Calculated properties

* gas-phase reaction BaEt2 → BaEt + Et: PBE0-D3(BJ) d_reactant(Ba-C), leaving ligand 2.595 Å, total Wiberg-Mayer bond order to the leaving ligand 0.43, relaxed force constant (1/compliance constant) of the scissile bond 96 N/m, q_Bader(LG), reactant (LG = leaving group) -0.69 e, electronic dissociation energy to unrelaxed fragments 214 kJ/mol